crystal, space group, system, functional, remark, result
outward migration of hydrogen at the Si/Ti-terminated (0001) surface of Ti5Si3, -, "2.1 H atoms/nm², from the lowest-energy site at a depth of 2.15–4.3 Å to the lowest-energy site within 2.15 Å below the surface", BEEF-vdW on rescaled rev-vdW-DF2 geometries, not checked against measurements, overall classical barrier height (ZPE excluded) 0.41 eV
substitutional zinc on an nickel site in a-Ni50Ta50, -, averaged over sites, PBEsol on r²SCAN geometries, not checked against measurements; a learned potential made the glass; only 2 sites gave a value, E_sub (vs. bulk Zn and bulk Ni) 0.59 eV
hexagonal La2O3, P-3m1, "C on La's site, net spin 2 μB at charge -3 and 1 μB at charge -4", DFT (r2SCAN), the same atoms are lower as another defect; the host also self-traps holes; such energies were too low in their lab check, "Eem^vert (h⁺ capture, initial q = -4) 2.59 eV"
fluorinated w-ZnO(10-10) (11.9 F/nm²), -, "ligand transfer F* + GeCl4 → Cl* + GeFCl3, which hands Cl to a top Zn atom (originally bonded to 4 F and 1 O), in-plane supercell area: 1.34 nm2", rev-vdW-DF2//r²SCAN+rVV10, "r2SCAN+rVV10 missed its lab check on barriers; a more strongly bound state lies off this path; the surface is metastable, as it has a lower form", "Ea,overall (largest rise from any state to a later one, incl. desorption) 0.50 eV"
the reaction Co(CO)3(NO)* → Co(CO)3* + NO* on Al/Co-terminated CoAl(110) precovered with 2.2 CH3CH(CH2)CH3 per nm², -, 0.91 nm² cell, RPBE//rev-vdW-DF2, "an adsorbed state may be short-lived; it may split as it lands; the layer rearranges into a higher form than its reference, and a lower one may exist; the barrier may be far too high, as the top wasn't joined to the reactant; no saddle, as the path falls straight to the products", "top of the proposed energy profile, referenced to the adsorbed reactant 0.62 eV"
gaseous Ti2(iPr-amd)2Cl6, -, "from the crystal with space group P21/c, Z = 2 per primitive cell", r²SCAN on an unrelaxed geometry taken from a crystal, -, energy difference E(S = 1) minus E(S = 0) 201 kJ/mol; energy difference E(S = 2) minus E(S = 0) 417 kJ/mol; energy difference E(S = 3) minus E(S = 0) 786 kJ/mol
Ge at the Cu(111)/TaN(0001) coincidence interface with Ta-terminated WC-type TaN, -, "solute replacing Cu, d = 1.1 Å from the interface plane, solute density 1/0.66 nm⁻², coincidence cell 4:3, twist 30°, ε(TaN) = -0.6%, -0.6%", DFT (r2SCAN), "not checked against measurements; an idealized interface, with no sites tried inside the TaN", E_seg relative to a substitutional site in bulk Cu (negative if bound) -0.44 eV
a shorted capacitor of wurtzite Ga0.67Sc0.33N (0001) between Re(0001) electrodes, -, "8 cation planes thick, ordered alloy with zigzag chains of the rarer cation, hcp Re strained to fit the film, single domain", HSE06 band edges on the r²SCAN+rVV10 line-up, this method missed its lab check; an interface reacted, electron injection barrier at the electrode from which the polarization points away 1.88 eV; electron barrier height for polarization directed toward the interface 2.03 eV; hole Schottky barrier height with polarization pointing away from the interface 2.39 eV; Φp (P pointing toward the interface) 2.25 eV
α-cristobalite SiO2(101) with 4.9 single silanols per nm², -, "C atom (bonded to H, 2 C and Al; one of 3 alike) of intact adsorbed Al(iPr)3, coverage 0.61 per nm²", r²SCAN on r²SCAN+rVV10 geometries, -, "atoms-in-molecules (AIM) charge on C in the ground state -0.56 e; Bader atomic charge q(C) in the core-hole final state, hole charge counted -1.24 e; number of electrons gained by the adsorbate on core-hole formation from Bader analysis, which overestimates the charge transfer 0.06; CLS_max − CLS_min for C 1s over like atoms (initial state) 0.41 eV"
gas-phase oxidative addition WCp2 + HF → WHCp2F, -, -, PW6B95-D3(BJ)//ωB97X-D3(BJ), the same calculation in ωB97M-V missed its lab check on activation energies; strong spin-orbit coupling is left out, ΔH‡(298 K) relative to separated reactants on the triplet surface 57.0 kJ/mol
homogeneous gas reaction MoCl5 + GeH2 → Mo(GeH2Cl)Cl4 (bond insertion), -, -, collision theory for hard spheres 5 Å across, "not checked against measurements; no saddle was found, and the real rate may be far lower; may be far slower at low pressure", upper bound on log10(k∞/cm³ molecule⁻¹ s⁻¹) at 100 °C -9.5; upper bound on log10(k∞/cm³ molecule⁻¹ s⁻¹) at 200 °C -9.5; upper bound on log10(k∞/cm³ molecule⁻¹ s⁻¹) at 300 °C -9.4; upper bound on log10(k∞/cm³ molecule⁻¹ s⁻¹) at 400 °C -9.4
second intermediate in the aqueous cleavage of the Si-N bond of Si(NH2)3-NH2 (a cluster model of silicon nitride) by F⁻, -, "1 further explicit water, etchant at 1 mol/L, associative path; at this point: adduct", ωB97M-V/SMD//B3LYP-D4, -, "WBI(Si–N_leaving) 0.43; q_IAO(central Si) 1.75 e; leaving N atom charge (IAO) -0.81 e; WBI(Si–F, new bond) 0.46"
a bilayer of ZrSSe (Se-Zr-S from the bottom) on ZrSSe (S-Zr-Se from the bottom) sliding from AbC AbC to AbC BcA stacking, -, "sites lettered from the bottom, anions in capitals", r²SCAN+rVV10, not checked against measurements, a (constrained to the monolayer lattice constant aML) 3.733 Å; absolute value of the vacuum potential step across an isolated ZrSSe layer held at this lattice 0.072 V; AbC AbC stacking interlayer binding energy 17.73 meV Å⁻²; barrier to interlayer sliding from the AbC AbC stacking order 29.67 meV per unit cell; area-normalized sliding barrier from AbC AbC stacking 2.458 meV Å⁻²; energy barrier for sliding out of AbC BcA stacking 4.24 meV per unit cell
clean Si(100)-p(2×2) (buckled dimers) + 13.5 F/nm², -, "one impact of a neutral 25 eV Cl atom, normally incident, aim offset 0.1 Å from the highest Si atom, line passing F (0.8 Å above the top) at 1.30 Å and F (0.6 Å above the top) at 1.50 Å, slab 0 K, at peak projectile force", RPBE on r²SCAN geometries, "not checked against measurements; one trajectory, not a mean", P.E. w.r.t. the resting slab and a non-interacting projectile 13.43 eV
"SrO-terminated (001) face of tetragonal SrTiO3, bare to begin with, after each of 7.4 O per nm² is replaced by 2 Cl", -, in-plane supercell area: 1.21 nm2, HSE06//r²SCAN+rVV10, "a rebuilt layer, which a real surface needn't reach", "ΔV_vac relative to the unmodified surface, referenced to the bulk-like potential in the slab interior 4.33 eV"
monoclinic As2Se3, P2_1/c, interstitial silver atom, r²SCAN+rVV10, -, Ag–Se nearest-neighbour bond length for charge +1 2.70 Å; Ag–As nearest-neighbour bond length for charge -1 2.49 Å